Compound & System & Method & Remark & Result \\
\hline
amorphous indium-gallium oxide (2:1 In:Ga) & Ga atom (neighbours O at 1.90, 1.93, 1.94 and 2.06 Å; H at 1.57 Å; nearest metal Ga at 3.04 Å; 1.57 Å from the defect) at an O vacancy holding one H (charge -1; as H on metal; the missing O was bonded to 1 In and 2 Ga; nearest metals In at 1.5 Å, Ga at 2.1 Å, Ga at 2.1 Å, In at 3.2 Å and Ga at 3.4 Å) & HSE06 on r2SCAN geometries & such values missed their lab check; a learned potential made the glass; the structure isn't a minimum in HSE06; it may ionize in a larger cell; metals trap two of the electrons, and in HSE06 such forms are almost never as stable as charge +1 & gallium-71 quadrupolar coupling C_Q -15.2 MHz; quadrupole asymmetry parameter η 0.37 \\
amorphous indium-gallium oxide (3:1 In:Ga) & Ga atom (bonded to 5 O at 1.88 to 2.04 Å), quenched structure 6, no defects & LAK on r2SCAN geometries & such values missed their lab check; a learned potential made the glass & gallium-71 quadrupolar coupling C_Q 8.4 MHz \\
amorphous multicomponent oxide with In, Ga and Zn cations in a mole ratio of 1:2:1 & Ga atom (neighbours O at 1.83, 1.84 and 1.85 Å; H at 1.65 Å; nearest metal Zn at 3.05 Å; 1.65 Å from the defect) at an O vacancy holding one H (charge -1; as H on metal; the missing O was bonded to 1 In and 2 Ga; nearest metals Ga at 1.9 Å, Ga at 1.9 Å, Zn at 3.0 Å, Ga at 3.1 Å and Ga at 3.2 Å) & LAK on r2SCAN geometries & such values missed their lab check; a learned potential made the glass; it may ionize in a larger cell; metals trap two of the electrons, and in HSE06 such forms are almost never as stable as charge +1; includes a lasting rearrangement of the glass & gallium-71 quadrupolar coupling C_Q 10.6 MHz; quadrupole asymmetry parameter η 0.51 \\
amorphous gallium-zinc oxide (1:1 Ga:Zn) & Ga atom (bonded to 4 O; to 5 O without the defect; 1.91 Å from the defect) at an O vacancy (charge 0; the missing O was bonded to 1 Ga and 3 Zn; nearest metals Zn at 1.5 Å, Zn at 1.6 Å, Zn at 1.9 Å, Ga at 1.9 Å and Zn at 3.7 Å) & HSE06 on r2SCAN geometries & such values missed their lab check; a learned potential made the glass & gallium-71 quadrupolar coupling C_Q 15.9 MHz \\
amorphous In-Ga oxide (In:Ga = 1:2) & Ga atom (bonded to 4 O; 2.83 Å from the defect) at interstitial H (charge +1; as a hydroxyl; nearest metals Ga at 2.5 Å, In at 2.6 Å, Ga at 2.7 Å, Ga at 2.8 Å and In at 3.2 Å) & HSE06 on r2SCAN geometries & such values missed their lab check; a learned potential made the glass & gallium-71 quadrupolar coupling C_Q -18.5 MHz \\
a-Ga$_2$O$_3$ & Ga atom (bonded to 5 O; 3.70 Å from the defect) at an O vacancy holding one H (charge +1; as H on metal; the missing O was bonded to 3 Ga; nearest metals Ga at 1.9 Å, Ga at 2.2 Å, Ga at 2.6 Å, Ga at 2.7 Å and Ga at 2.9 Å) & DFT (r2SCAN) & such values missed their lab check; a learned potential made the glass & gallium-71 quadrupolar coupling C_Q 23.4 MHz; quadrupole asymmetry parameter η 0.88 \\
amorphous gallium-zinc oxide (2:1 Ga:Zn) & Ga atom (bonded to 4 O; 2.99 Å from the defect) at an O vacancy holding two H (charge +2; as one H on metal and a hydroxyl; the missing O was bonded to 2 Ga and 1 Zn; nearest metals Ga at 1.8 Å, Ga at 1.9 Å, Zn at 3.2 Å, Ga at 3.4 Å and Ga at 3.5 Å) & HSE06 on r2SCAN geometries & such values missed their lab check; a learned potential made the glass & gallium-71 quadrupolar coupling C_Q -30.3 MHz \\
amorphous indium-gallium oxide (1:5 In:Ga) & Ga atom (neighbours O at 1.86, 1.89 and 1.92 Å; H at 1.56 Å; nearest metal In at 3.12 Å; 1.56 Å from the defect) at an O vacancy holding one H (charge +1; as H on metal; the missing O was bonded to 1 In and 2 Ga; nearest metals Ga at 1.8 Å, In at 2.3 Å, Ga at 3.0 Å, Ga at 3.6 Å and Ga at 3.7 Å) & LAK on r2SCAN geometries & such values missed their lab check; a learned potential made the glass; includes a lasting rearrangement of the glass & gallium-71 quadrupolar coupling C_Q -25.2 MHz; quadrupole asymmetry parameter η 0.78 \\
amorphous Ga-Zn oxide (Ga:Zn = 5:1) & Ga atom (bonded to 5 O; 2.63 Å from the defect) at interstitial H (charge +1; as a hydroxyl; nearest metals Ga at 2.3 Å, Zn at 2.3 Å, Ga at 2.6 Å, Ga at 2.7 Å and Ga at 2.8 Å) & LAK on r2SCAN geometries & such values missed their lab check; a learned potential made the glass; includes a lasting rearrangement of the glass & gallium-71 quadrupolar coupling C_Q -25.6 MHz \\
amorphous multicomponent oxide with In, Ga and Zn cations in a mole ratio of 2:1:2 & Ga atom (bonded to 5 O; 3.69 Å from the defect) at interstitial H (charge +1; as a hydroxyl; nearest metals Ga at 2.4 Å, Zn at 2.4 Å, Ga at 2.9 Å, Zn at 3.0 Å and In at 3.3 Å) & HSE06 on r2SCAN geometries & such values missed their lab check; a learned potential made the glass & gallium-71 quadrupolar coupling C_Q -20.0 MHz \\
amorphous gallium-zinc oxide (1:5 Ga:Zn) & Ga atom (bonded to 4 O at 1.83 to 1.88 Å), quenched structure 5, no defects & LAK on r2SCAN geometries & such values missed their lab check; a learned potential made the glass; the sign means little, as η is near 1 & gallium-71 quadrupolar coupling C_Q -8.1 MHz \\
amorphous multicomponent oxide with In, Ga and Zn cations in a mole ratio of 2:3:1 & Ga atom (neighbours O at 1.87, 1.88, 1.94 and 2.08 Å; H at 1.71 Å; nearest metal Zn at 2.90 Å; 1.71 Å from the defect) at an O vacancy holding one H (charge -1; as H on metal; the missing O was bonded to 1 In and 2 Ga; nearest metals In at 1.8 Å, Ga at 1.8 Å, Ga at 2.4 Å, Zn at 2.8 Å and In at 2.9 Å) & HSE06 on r2SCAN geometries & such values missed their lab check; a learned potential made the glass; metals trap two of the electrons, and in HSE06 such forms are almost never as stable as charge +1 & gallium-71 quadrupolar coupling C_Q 32.6 MHz; quadrupole asymmetry parameter η 0.15 \\
amorphous indium-gallium oxide (1:1 In:Ga) & Ga atom (bonded to 4 O; 3.91 Å from the defect) at an O vacancy holding one H (charge -1; as H on metal; the missing O was bonded to 4 In; nearest metals In at 2.0 Å, In at 2.1 Å, In at 2.3 Å, In at 2.4 Å and In at 3.8 Å) & DFT (r2SCAN) & such values missed their lab check; a learned potential made the glass; it may ionize in a larger cell; metals trap two of the electrons, and in HSE06 such forms are almost never as stable as charge +1 & gallium-71 quadrupolar coupling C_Q -9.4 MHz; quadrupole asymmetry parameter η 0.43 \\
amorphous multicomponent oxide with In, Ga and Zn cations in a mole ratio of 1:4:1 & Ga atom (bonded to 5 O; to 4 O without the defect; 2.54 Å from the defect) (the higher in coupling of 2 such) at interstitial H (charge -1; as a hydroxyl; nearest metals Ga at 2.4 Å, Zn at 2.4 Å, Ga at 2.5 Å, Ga at 2.5 Å and In at 2.8 Å) & HSE06 on r2SCAN geometries & such values missed their lab check; a learned potential made the glass; metals trap two of the electrons, and in HSE06 such forms are almost never as stable as charge +1 & gallium-71 quadrupolar coupling C_Q 26.7 MHz \\
amorphous multicomponent oxide with In, Ga and Zn cations in a mole ratio of 1:3:2 & Ga atom (bonded to 4 O; 3.15 Å from the defect) at an O vacancy holding one H (charge +1; as H on metal; the missing O was bonded to 2 Ga and 1 Zn; nearest metals Ga at 1.8 Å, Zn at 2.0 Å, Ga at 2.8 Å, Zn at 3.3 Å and Ga at 3.5 Å) & LAK on r2SCAN geometries & such values missed their lab check; a learned potential made the glass; includes a lasting rearrangement of the glass & gallium-71 quadrupolar coupling C_Q 13.6 MHz \\
amorphous multicomponent oxide with In, Ga and Zn cations in a mole ratio of 2:1:1 & Ga atom (bonded to 4 O; 3.37 Å from the defect) at an O vacancy holding one H (charge -1; as H on metal; the missing O was bonded to 3 In and 1 Zn; nearest metals Zn at 1.7 Å, In at 1.9 Å, In at 2.0 Å, In at 2.4 Å and Ga at 3.7 Å) & HSE06 on r2SCAN geometries & such values missed their lab check; a learned potential made the glass; it may ionize in a larger cell; metals trap two of the electrons, and in HSE06 such forms are almost never as stable as charge +1 & gallium-71 quadrupolar coupling C_Q 20.8 MHz \\
amorphous multicomponent oxide with In, Ga and Zn cations in a mole ratio of 1:1:2 & Ga atom (bonded to 4 O; 3.47 Å from the defect) at an O vacancy holding one H (charge +1; as H on metal; the missing O was bonded to 2 Ga and 1 Zn; nearest metals Ga at 1.7 Å, Zn at 2.1 Å, Ga at 2.4 Å, Zn at 3.5 Å and Zn at 3.6 Å) & HSE06 on r2SCAN geometries & such values missed their lab check; a learned potential made the glass & gallium-71 quadrupolar coupling C_Q 13.1 MHz \\
amorphous multicomponent oxide with In, Ga and Zn cations in a mole ratio of 3:2:1 & Ga atom (bonded to 5 O at 1.86 to 2.30 Å), quenched structure 3, no defects & r2SCAN with semicore states & such values missed their lab check; a learned potential made the glass & gallium-71 quadrupolar coupling C_Q 13.1 MHz \\
amorphous multicomponent oxide with In, Ga and Zn cations in a mole ratio of 5:1:3 & Ga atom (bonded to 4 O; 3.34 Å from the defect) at an O vacancy (charge 0; the missing O was bonded to 2 In and 2 Zn; nearest metals Zn at 1.6 Å, Zn at 1.7 Å, In at 2.0 Å, In at 2.3 Å and Ga at 3.3 Å) & HSE06 on r2SCAN geometries & such values missed their lab check; a learned potential made the glass; the structure isn't a minimum in HSE06 & gallium-71 quadrupolar coupling C_Q -9.5 MHz \\
amorphous multicomponent oxide with In, Ga and Zn cations in a mole ratio of 3:1:1 & Ga atom (bonded to 5 O; 3.36 Å from the defect) at an O vacancy holding two H (charge 0; as two H on metals; the missing O was bonded to 2 In and 1 Ga; nearest metals In at 1.8 Å, Ga at 2.0 Å, In at 2.9 Å, Zn at 3.1 Å and In at 3.3 Å) & DFT (r2SCAN) & such values missed their lab check; a learned potential made the glass; includes a lasting rearrangement of the glass & gallium-71 quadrupolar coupling C_Q -17.6 MHz; quadrupole asymmetry parameter η 0.09 \\
amorphous phase of InGaZnO$_4$ (3 K/ps quench) & Ga atom (neighbours O at 1.83, 1.86, 1.88 and 1.91 Å; nearest metal Ga at 2.84 Å; 2.13 Å from the defect) at an O vacancy (charge +2; the missing O was bonded to 1 Ga and 2 Zn; nearest metals Zn at 2.1 Å, Ga at 2.1 Å, Zn at 2.9 Å, In at 2.9 Å and Ga at 3.1 Å) & HSE06 on r2SCAN geometries & such values missed their lab check; a learned potential made the glass; includes a lasting rearrangement of the glass & gallium-71 quadrupolar coupling C_Q 31.3 MHz; quadrupole asymmetry parameter η 0.43 \\